Computed values

| Compound | Case | Method | Remark | Log10 of the equilibrium fractional coverage by the intact molecule, ignoring reactions (250 °C) |
|---|---|---|---|---|
| amorphous Si3N4 with 4.3 NH2 and 4.3 NH per nm² | butylamine adsorbed, 1.16 nm² cell, gas at 10 Pa | transition-state theory on optB88-vdW//r2SCAN+rVV10 | not checked against measurements; one patch of a glass that a learned potential made; the slab has a lower form | -6.2 |
| a-SiO₂ (4.1 OH/nm²) | HfCl4 adsorbed on a full inhibitor layer of butyltrihydroxysilane (bound by Si(nBu)(OH)3 + H* → SiC4H11O2* + H2O; 2.8 per nm²), surface cell area 1.45 nm², p = 10 Pa | transition-state theory on rev-vdW-DF2//r2SCAN+rVV10 | not checked against measurements; one patch of a glass that a learned potential made; the slab has a lower form; with estimated vibrations | -0.5 |